First-principles data

| Crystal | Case | Functional | Remark | Result |
|---|---|---|---|---|
| bond scission of adsorbed CHNH that gives HCN* and H* on ruthenium (101̄1) | - | rev-vdW-DF2 | this method missed its lab check | E_a from the adsorbed reactant 1.15 eV |
| the reaction CH3O* → CH3* + O* on Mo(110) | - | r2SCAN+rVV10//rev-vdW-DF2 | the same calculation in rev-vdW-DF2 missed its lab check; a stray imaginary mode, so a lower structure may lie near | E_a from the adsorbed reactant 1.34 eV |
| loss of one Br atom from adsorbed Ti(NH₃)Br₂ to the N/Ti-terminated TiN(100) surface, leaving Ti(NH₃)Br* and Br* | - | optB88-vdW//rev-vdW-DF2 | the same calculation in rev-vdW-DF2 missed its lab check; the top lies below the separated reactants or products | E_a from the adsorbed reactant 0.84 eV |
| elementary step H₂* → 2H* on Rh(111) in the presence of 1.3 acac* per nm² | 1.57 nm² cell, acac: acetylacetonate | rev-vdW-DF2 | this method missed its lab check on clean surfaces' barriers; it may split as it lands | E_a from the adsorbed reactant 0.02 eV |
| reaction Mo(PF3)6* → Mo(PF3)5* + PF3* on Si-terminated tetragonal MoSi2(112) precovered with 15.7 Si per nm² | A = 1.65 nm² | r2SCAN+rVV10//rev-vdW-DF2 | the same calculation in rev-vdW-DF2 missed its lab check on clean surfaces' barriers; the surface itself rearranges; the layer rearranges into a lower form than its reference; the search may have missed a lower arrangement of the layer; the layer is metastable | E_a from the adsorbed reactant 1.10 eV; transition-state energy relative to the separately adsorbed products 1.71 eV; transition-state energy referenced to the vapour-phase reactant -0.05 eV |
| dissociation of adsorbed SiHI₂ into adsorbed SiHI and adsorbed I on the Si-terminated (021) surface of C49-TiSi₂ (indexed with a < c < b) | - | r2SCAN+rVV10//rev-vdW-DF2 | the same calculation in rev-vdW-DF2 missed its lab check; the surface itself rearranges; the saddle has no imaginary mode on a rigid slab | E_a from the adsorbed reactant 0.06 eV |
| surface reaction CH₂C_ads → CH₂_ads + C_ads at the Al/Ni-terminated (110) surface of NiAl | - | rev-vdW-DF2 | this method missed its lab check | E_a from the adsorbed reactant 1.67 eV |
| elementary step MoO(HCl)NCl₂* → MoONCl₂* + HCl* on the Mo/N termination of β-Mo₂N(001) | - | rev-vdW-DF2 | this method missed its lab check; the surface itself rearranges; only an estimate, as no saddle converged | E_a from the adsorbed reactant 2.87 eV |
| the reaction AlH(Me-amd)* → AlH* + Me-amd* on Al/Ir-terminated IrAl(110) | Me-amd: N,N'-dimethylacetamidinate | r2SCAN+rVV10//rev-vdW-DF2 | the same calculation in rev-vdW-DF2 missed its lab check; a bond is so stretched that an adsorbate may be little more than its pieces | E_a from the adsorbed reactant 1.31 eV |
| reaction Cu(C2H4)* → Cu* + C2H4* on Al-terminated θ-CuAl2(001) | - | RPBE//rev-vdW-DF2 | - | E_a from the adsorbed reactant 0.28 eV |
| the reaction SiI3CH2CHCH2* → SiI2CH2CHCH2* + I* on Si-terminated IrSi(011) (axes b < a < c) | - | rev-vdW-DF2 | this method missed its lab check | E_a from the adsorbed reactant 0.59 eV; transition-state energy referenced to the vapour-phase reactant -1.01 eV |
| decomposition of adsorbed IrF to Ir and F adatoms on Ir(111) precovered with 7.8 × 10¹⁴ O atoms/cm² | A = 1.03 nm² | RPBE//rev-vdW-DF2 | the barrier may be too high, as the path starts above the reactants' lowest state | E_a from the adsorbed reactant 1.10 eV; transition-state energy relative to the separately adsorbed products 0.94 eV; transition-state destabilisation relative to the clean surface, both energies referenced to the gas (positive = less stable) 0.58 eV |
| the reaction cyclo[CCHCHCHCH]* → cyclo[CCCHCHCH]* + H* on Ni/Si-terminated NiSi(111) precovered with 13.0 Si per nm² | 1.16 nm² cell | r2SCAN+rVV10//rev-vdW-DF2 | the same calculation in rev-vdW-DF2 missed its lab check on clean surfaces' barriers | E_a from the adsorbed reactant 1.24 eV; transition-state energy relative to the separately adsorbed products 1.80 eV; transition-state destabilisation relative to the clean surface, both energies referenced to the gas (positive = less stable) 0.87 eV |
| CH₃CH₂CH_ads → CH₃CH₂C_ads + H_ads on aluminum-terminated Al₃Ta(110) | - | rev-vdW-DF2 | this method missed its lab check | E_a from the adsorbed reactant 0.86 eV |
| reaction SiH* → H* + Si* on Si-terminated MnP-type RhSi(011) (axes b < a < c) | - | RPBE//rev-vdW-DF2 | - | E_a from the adsorbed reactant 0.40 eV |
| reaction Ta(N(CH3)2)4(NH2)* → Ta(HN(CH3)2)(N(CH3)2)3(NH)* on N-terminated ε-TaN(10-11) | - | rev-vdW-DF2 | this method missed its lab check | E_a from the adsorbed reactant 1.04 eV |
| loss of one H atom from adsorbed CH₃CH₂CH₂CH₂ to the Al/Sc-terminated Al₃Sc(111) surface, leaving CH₃CH₂CH₂CH* and H* | - | RPBE//rev-vdW-DF2 | - | E_a from the adsorbed reactant 1.03 eV |
| Ni(c-CCHCHCHCH)(NO)* → Ni(NO)* + c-CCHCHCHCH* on Ni(111) | - | optB88-vdW//rev-vdW-DF2 | the same calculation in rev-vdW-DF2 missed its lab check; a ligand is bound by another atom than usual; close to its periodic image, so may depend on the cell's size | E_a from the adsorbed reactant 1.19 eV |
| bond scission of adsorbed CH₂CO that gives CHCO* and H* on cobalt (0001) | - | rev-vdW-DF2 | this method missed its lab check | E_a from the adsorbed reactant 0.32 eV; transition-state energy referenced to the vapour-phase reactant -1.12 eV |
| bond scission of adsorbed W(C₆H₆)₂ that gives W(C₆H₆)* and C₆H₆* on Si-terminated WSi₂(112) with the tetragonal crystal structure | - | optB88-vdW//rev-vdW-DF2 | the same calculation in rev-vdW-DF2 missed its lab check; the path may rise further; the barrier may be far too high, as the path may not begin at the reactant's lowest pose; only an estimate, as no saddle converged | E_a from the adsorbed reactant 2.08 eV; transition-state energy referenced to the vapour-phase reactant 0.70 eV |
| CH₃CHCH_ads → CH₃CCH_ads + H_ads on silicon-terminated TaSi₂(101̄2) | - | rev-vdW-DF2 | this method missed its lab check | E_a from the adsorbed reactant 0.65 eV |
| loss of one H atom from adsorbed PH₂ to the Al/Co-terminated CoAl(110) surface, leaving PH* and H* | - | rev-vdW-DF2 | this method missed its lab check | E_a from the adsorbed reactant 0.27 eV |
| bond scission of adsorbed CHC that gives C2* and H* on copper (111) | - | optB88-vdW//rev-vdW-DF2 | the same calculation in rev-vdW-DF2 missed its lab check | E_a from the adsorbed reactant 1.50 eV |
| CH₃C(C)O_ads → CH₃CC_ads + O_ads on aluminum-terminated RuAl(100) | - | RPBE//rev-vdW-DF2 | - | E_a from the adsorbed reactant 1.50 eV |